Formula	Space group	System	Method	Remark	Result
the gas-phase dissociative electron attachment e⁻ + TaClBr3 → TaClBr2 + Br⁻	-	-	PBE0-D3(BJ)//ωB97X-D3(BJ)	not checked against measurements; a ground state's spin is unsure	thermochemical threshold at 0 K 0.57 eV
ScAl7N8	Cm	Mo on Al's site, an ordered alloy, on the 2a site with 4 N neighbours at a mean 1.91 Å	r2SCAN with HSE06 band edges	less sure for a partly filled d or f shell; the host's gap may be too narrow	(2+/+) charge transition level above the VBM 2.06 eV; (2+/+) charge transition level below the CBM 3.29 eV; (+/0) charge transition level above the VBM 3.59 eV; (+/0) charge transition level below the CBM 1.76 eV; (0/−) charge transition level above the VBM 4.07 eV; (0/−) charge transition level below the CBM 1.28 eV
amorphous In-Ga-Zn oxide (In:Ga:Zn = 4:2:3)	-	O atom (bonded to 1 In, 1 Ga and 2 Zn at 1.97 to 2.15 Å), defect-free, quenched sample 2	HSE06 on r2SCAN geometries	such values missed their lab check; a learned potential made the glass	¹⁷O quadrupole coupling C_Q (eQV_zz/h) 4.05 MHz
C2 adsorbed on Al/Co-terminated CoAl(110)	-	-	optB88-vdW//rev-vdW-DF2	the same calculation in rev-vdW-DF2 missed its lab check; the program warned about an electronic state	formation energy ΔE_f with respect to gaseous CH₄ and H₂ 3.41 eV
Si(001)–SiO₂ interface model 2	-	Si atom (bonded to 4 O at 1.58 to 1.80 Å; 0.0 Å from the defect's centre; 1.5 Å into the amorphous SiO2 from the interface) at a Si dangling bond (backed by three O) (charge +1; 1.5 Å into the amorphous SiO2 from the interface) in a stack	r2SCAN ΔSCF on HSE06 geometries	atoms' shifts narrowly missed their lab check; one small model of the interface; the frozen core made Si's shifts 12% too large in test molecules	Si 2p core-level shift relative to the same atom in the defect-free structure 1.73 eV
a free-standing (001) film of 12 cation layers cut from tetragonal (P42/nmc) HfO2	-	indexed on a 3.6 × 3.6 × 5.2 Å cell, bare	r2SCAN+rVV10	not checked against measurements	average cation Bader charge in cation layer 1 from the surface (averaged over both surfaces) 2.58 e; average cation Bader charge in cation layer 2 from the surface (averaged over both surfaces) 2.65 e; average cation Bader charge in cation layer 3 from the surface (averaged over both surfaces) 2.66 e; average cation Bader charge in cation layer 4 from the surface (averaged over both surfaces) 2.67 e; average cation Bader charge in cation layer 5 from the surface (averaged over both surfaces) 2.67 e; average cation Bader charge in cation layer 6 from the surface (averaged over both surfaces) 2.67 e
S at the Cu/TiN coincidence phase boundary with (111) planes facing each other and N-terminated TiN	-	Cu replaced by a solute atom 1.4 Å from the interface, coverage one solute per 0.66 nm², 4 and 3 surface cells matched, relative rotation 30°, TiN strained -2.4% and -2.4%	DFT (r2SCAN)	not checked against measurements; an idealized interface, with no sites tried inside the TiN	segregation energy from substitutional solution in bulk copper (negative when the solute is bound) -0.05 eV
a-InZnO (In:Zn = 1:1)	-	Zn atom (bonded to 5 O; 3.58 Å from the defect) at an O vacancy (charge 0; the missing O was bonded to 4 In; nearest metals In at 1.9 Å, In at 2.1 Å, In at 2.2 Å, In at 2.4 Å and Zn at 3.5 Å)	LAK on r2SCAN geometries	such values missed their lab check; a learned potential made the glass; it may ionize in a larger cell	⁶⁷Zn quadrupolar coupling constant C_Q -12.2 MHz
O-vacancy defect in low-density a-InGaZnO₄ (5.53 g cm⁻³)	-	Fermi level at the conduction band edge, relative to ½O₂	hybrid DFT (HSE06)	a learned potential made the glass; not checked against measurements	SD over samples of E_f,min + E_m,LR, q = +2 0.15 eV
the reaction RuF5* + BH2* → RuF4* + BH2F* on Ru(0001)	-	-	rev-vdW-DF2	further bonds break past the saddle	r(Ru···F) of the scissile bond in the transition structure 2.06 Å; length of the forming F-B bond in the transition state 2.06 Å; magnitude of the imaginary vibrational wavenumber at the saddle point, slab kept rigid 126 cm^-1; q_Bader(ads) at the TS -1.43 e; E_ZPE(TS) − E_ZPE(IS) 0.00 eV
splitting of Ge(OH)₃-OGe(OH)₃ (model cluster for GeO₂) at its Ge–O bond by the HF₂⁻ anion together with the NH₄⁺ cation in aqueous medium	-	explicit solvation by 3 extra waters, 1 molar etchant in preassociated form, associative channel	ωB97M-V/SMD//B3LYP-D4	this method missed its lab check	activation free energy at 25 °C (largest rise from the reactants or any earlier minimum) 20.7 kJ mol⁻¹; log10(k_Eyring/s⁻¹) per bond at 25 °C with 1 mol/L pre-associated etchant 9.2
loss of the N(CH₃)₂ ligand from Al(N(CH₃)₂)(CH₃O)* to form Al(CH₃O)* and N(CH₃)₂* on the Al-terminated (110) surface of Al₃Ta	-	-	harmonic transition-state theory on r2SCAN+rVV10//rev-vdW-DF2	the same calculation in rev-vdW-DF2 missed its lab check on barriers	log10(k_f/s⁻¹) at 200 °C 1.7; log10(k_f/s⁻¹) at 300 °C 3.8; log10(k_f/s⁻¹) at 400 °C 5.2; log10 of the reverse reaction rate per site in s⁻¹ at unit coverages and 300 °C 8.8